Computed values

crystal; symmetry; case; functional; remark; result
cubic yttria; -; Fe_Y, charge -1, spin 2, on the Y site with 6 O at a mean 2.28 Å, about Ci symmetry, nucleus: Fe with 6 O at 2.22 to 2.31 Å, part of the defect and with the most spin; PBEsol on HSE06 geometries; -; N↑ − N↓ in the atom's Voronoi cell 3.637 electrons
4H-silicon carbide; -; Sc_Si-F_C, 4H polytype, charge +1, spin 1/2, on the hexagonal site of C and the quasi-cubic site of Si, about Cs symmetry, nucleus: Si with 4 C at 1.87 to 1.90 Å, 2.92 Å from the atom with the most spin, mean of 2 alike; r2SCAN on HSE06 geometries; -; N↑ − N↓ in the atom's Voronoi cell 0.018 electrons
monoclinic hafnia; P21/c, monoclinic; Si_Hf-Si_Hf, charge -1, spin 1/2, about C1 symmetry, nucleus: Si with 3 O at 1.67 to 1.70 Å, part of the defect and with the most spin; DD-PBE0 on HSE06 geometries; this charge is never the stable one; N↑ − N↓ in the atom's Voronoi cell 0.606 electrons
cubic gallium(III) arsenide; -; v_Ga-B_Ga, charge 0, spin 3/2, about Cs symmetry, nucleus: As with 4 Ga at 2.45 to 2.47 Å, 8.35 Å from the atom with the most spin; r2SCAN on HSE06 geometries; the ground state is unsure; N↑ − N↓ in the atom's Voronoi cell 0.042 electrons
sapphire (aluminum oxide); -; Y_Al-C_Al, charge 0, spin 1/2, about C1 symmetry, nucleus: Al with 6 O at 1.78 to 2.18 Å, 3.16 Å from the atom with the most spin, mean of 2 alike; DD-PBE0 on HSE06 geometries; -; N↑ − N↓ in the atom's Voronoi cell 0.007 electrons
HfZrO4; Pc; Ti on Hf's site next to interstitial H, polar orthorhombic phase, Hf and Zr in alternate (001) planes, charge 0, spin 1/2, about C1 symmetry, nucleus: Ti with 7 O at 2.08 to 2.36 Å and 1 H at 2.30 Å, part of the defect and with the most spin; HSE06; -; "N↑ − N↓ in the atom's Voronoi cell 0.903 electrons; integrated s spin density inside the atomic PAW sphere 0.005 electrons; p-projected spin magnetization within the atom's PAW sphere 0.007 electrons; atomic d spin population ρd (PAW sphere) 0.876 electrons"
m-zirconium dioxide; -; Ti_Zr-Si_Zr, charge +1, spin 1/2, about C1 symmetry, nucleus: Ti with 6 O at 1.81 to 2.29 Å, part of the defect, 4.85 Å from the atom with the most spin; PBEsol on HSE06 geometries; a lower, rearranged state exists; N↑ − N↓ in the atom's Voronoi cell 0.000 electrons
α-quartz silicon dioxide; P3221, trigonal; Zr_Si-S_O, charge +3, spin 1/2, about C1 symmetry, nucleus: S with 1 O at 1.58 Å and 1 Si at 2.34 Å, part of the defect and with the most spin; PBEsol on HSE06 geometries; -; N↑ − N↓ in the atom's Voronoi cell 0.665 electrons